Task: estimate the PET-OMat-S (machine-learned potential) result for the nickel zirconium germanide Ni2ZrGe2 (I4/mmm, No. 139).
Answer: lowest zone-center optical phonon frequency (negative if imaginary) 102.6 cm⁻¹

Task: estimate the GGA-PBEsol result for intermetallic Pd3CuIn2 (P4/mmm, No. 123).
Answer: lowest zone-center optical phonon frequency (negative if imaginary) 77.78 cm⁻¹

Task: estimate the PET-OMat-S+D3(BJ) (machine-learned potential) result for Sn3Se2S4 (P-1, No. 2).
Answer: lowest zone-center optical phonon frequency (negative if imaginary) 66.83 cm⁻¹

Q: What does GGA-PBEsol give for intermetallic Mn2Fe5Co (P3m1, No. 156)?
A: The lowest zone-center optical phonon frequency (negative if imaginary) is 86.01 cm⁻¹.

Q: What does GGA-PBEsol give for intermetallic SrRh2Sn2 (I4/mmm, No. 139)?
A: The lowest zone-center optical phonon frequency (negative if imaginary) is 89.62 cm⁻¹.

Q: What does GGA-PBEsol give for FeCoPt (Imm2)?
A: The lowest zone-center optical phonon frequency (negative if imaginary) is 150.9 cm⁻¹.

Q: What does GGA-PBEsol give for ordered AlAs0.6Sb0.4 (Imm2, No. 44)?
A: The lowest zone-center optical phonon frequency (negative if imaginary) is 54.97 cm⁻¹.

Q: What does PET-OMat-S (machine-learned potential) give for intermetallic Pt6Pd5Ga (Immm, No. 71)?
A: The lowest zone-center optical phonon frequency (negative if imaginary) is 60.68 cm⁻¹.

Q: What does GGA-PBEsol give for ScNbRuRh (F-43m)?
A: The lowest zone-center optical phonon frequency (negative if imaginary) is 152.8 cm⁻¹.

Q: What does GGA-PBEsol give for Hf4GePN2 (P-6m2)?
A: The lowest zone-center optical phonon frequency (negative if imaginary) is 76.91 cm⁻¹.

Task: estimate the GGA-PBEsol result for intermetallic La2Ni2Ga (C2/c, No. 15).
Answer: lowest zone-center optical phonon frequency (negative if imaginary) 61.63 cm⁻¹

Task: estimate the PET-OMAD-S (machine-learned potential) result for intermetallic BaZnIn4 (Cmcm, No. 63).
Answer: lowest zone-center optical phonon frequency (negative if imaginary) 37.03 cm⁻¹

Q: What does EAM (force field) give for intermetallic AuCu4 (I4/m, No. 87)?
A: The lowest zone-center optical phonon frequency (negative if imaginary) is 125.4 cm⁻¹.

Task: estimate the PET-OMat-S (machine-learned potential) result for ordered Ga0.2Al0.8N (I4/m, No. 87).
Answer: lowest zone-center optical phonon frequency (negative if imaginary) 222.8 cm⁻¹

Q: What does PET-MAD-S 1.6 (machine-learned potential) give for intermetallic AgCuZn2 (I-4m2, No. 119)?
A: The lowest zone-center optical phonon frequency (negative if imaginary) is 91.44 cm⁻¹.

Task: estimate the PET-OMat-S (machine-learned potential) result for CrAsTe (Pca2_1, No. 29).
Answer: lowest zone-center optical phonon frequency (negative if imaginary) 77.16 cm⁻¹